Computed values

Al(CH3)2 adsorbed on Al-terminated θ-CuAl2(001) precovered with 2.2 Me-amd per nm², 1.83 nm² cell, Me-amd: N,N'-dimethylacetamidinate
functional: r²SCAN+rVV10//rev-vdW-DF2
remark: the same calculation in rev-vdW-DF2 missed its lab check on clean surfaces; the layer has a lower arrangement that the search missed; the clean surface's cell may differ in width
weakening of adsorption relative to the clean surface (positive if weaker): -0.14 eV